| formula | theory | rms thermal displacement of Pb atoms parallel to c at 298 K [Å] | r.m.s. amplitude of thermal vibration of Pb transverse to the c-axis at T = 298 K [Å] | rms thermal displacement of Cu atoms parallel to c at 298 K [Å] | r.m.s. amplitude of thermal vibration of Cu transverse to the c-axis at T = 298 K [Å] | rms thermal displacement of O atoms parallel to c at 298 K [Å] | r.m.s. amplitude of thermal vibration of O transverse to the c-axis at T = 298 K [Å] |
|---|---|---|---|---|---|---|---|
| diaboleite (Pb2Cu(OH)4Cl2) | r2SCAN+rVV10 | 0.122 | 0.108 | 0.119 | 0.099 | 0.133 | 0.108 |